{"compound": "AgPd3Mg2", "space_group": "P-3m1", "method": "r2SCAN", "remark": "elastically unstable", "ρ_calc [g/cm³]": 8.37}
{"compound": "CsRb2V3F12", "space_group": "P-1", "method": "r2SCAN+U", "net magnetization [μ_B/atom]": 0.33}
{"compound": "AgPd3Hf8", "space_group": "P4/mmm", "method": "r2SCAN", "D(EF) with spin-orbit interaction [per eV per atom]": 0.55}
{"compound": "Au15Pd2Sr2", "space_group": "R-3m", "method": "r2SCAN", "magnitude of the Pd quadrupole coupling constant [MHz]": 48.2, "highest nuclear quadrupole resonance frequency of palladium [MHz]": 14.5}
{"compound": "SnAu6Pd12", "space_group": "R-3", "method": "r2SCAN", "E_form [eV/atom]": -0.19}
{"compound": "Eu2VMoO6", "space_group": "P-1", "method": "HSE06", "computed minimum vertical gap between the valence and conduction bands [eV]": 0.18}
{"compound": "BiTl5S4", "space_group": "C2/m", "method": "r2SCAN+rVV10", "avg. Bader charge (Tl) [e]": 0.51, "avg. Bader charge (Bi) [e]": 1.36, "avg. Bader charge (S) [e]": -0.98}
{"compound": "RhFe4", "space_group": "I4/mmm", "method": "r2SCAN", "computed bandgap [eV]": 0.00}
{"compound": "TiCrTe4", "space_group": "P2/m", "method": "r2SCAN+rVV10", "avg. Bader vol. (Cr) [Å^3]": 11.9, "avg. Bader vol. (Ti) [Å^3]": 10.8, "avg. Bader vol. (Te) [Å^3]": 35.5}
{"compound": "NpSr4N5", "space_group": "I4", "method": "r2SCAN", "hull distance [meV atom⁻¹]": 0.0, "cohesion energy [eV/atom]": 4.64, "ρ_calc [g/cm³]": 6.27, "formation energy per atom including spin-orbit coupling [eV/atom]": -1.120}
{"compound": "CrCo3Ni4", "space_group": "I4/mmm", "method": "r2SCAN", "μ0M [T]": 1.27, "degree of spin polarisation at the Fermi energy [%]": -26}
{"compound": "Au3Ge2", "space_group": "Cmcm", "method": "r2SCAN", "ε2 at 0.5 eV excluding the intraband (Drude) term": 103, "ε2 at 0.75 eV excluding the intraband (Drude) term": 67, "ε2 at 1 eV excluding the intraband (Drude) term": 54, "ε2 at 1.25 eV excluding the intraband (Drude) term": 52, "ε2 at 1.5 eV excluding the intraband (Drude) term": 45, "ε2 at 2 eV excluding the intraband (Drude) term": 23}